Simulation summary

[HISS + transition-state theory with r²SCAN prefactors] oxygen vacancy in amorphous indium–gallium–zinc oxide (In:Ga:Zn atomic ratio 4:1:1), number of atoms: 174, sample index: 3 (remark: a learned potential made the glass; not checked against measurements): log10 D (cm²/s) at 100 °C, q = +2 = -18.2, log10 D (cm²/s) at 200 °C, q = +2 = -14.3, log10 D (cm²/s) at 300 °C, q = +2 = -11.7, log10 D (cm²/s) at 400 °C, q = +2 = -9.9